r2SCAN+rVV10 gives a surface O atom (bonded to Al, and to B of the adsorbate; 0.1 Å below the adsorbate-free surface's top heavy atom) beside intact adsorbed BCl3 on (10-10) surface of AlN with one OH group bound to each outermost aluminum atom and one hydrogen atom to each outermost nitrogen atom (coverage 1.08 per nm²) (remark: the surface is metastable, as it has a lower form; a bond of the surface opens) a bond length d(O-Al) of 1.71 Å and an O(surface)-B(adsorbate) bond distance of 1.37 Å.